Calculated properties

We ran hybrid DFT (HSE06) on Na3La2PuS6 (C2/m) and found that its calculated E_gap is 2.5 eV.
We ran hybrid DFT (HSE06) on UAuTlSe3 (Cmcm) and found that its calculated E_gap is 1.5 eV.